First-principles data

Calculations on the gas-phase reaction LaCp2(SMe) → LaCp2 + SMe with PBE0-D3(BJ) yield a La-S distance to the leaving ligand in the reactant of 2.720 Å, a total Wiberg-Mayer bond order to the leaving ligand of 0.86, a relaxed force constant of the bond that breaks of 123 N/m, a Bader charge on the leaving ligand in the reactant of -0.67 e and an electronic dissociation energy to unrelaxed fragments of 372 kJ/mol.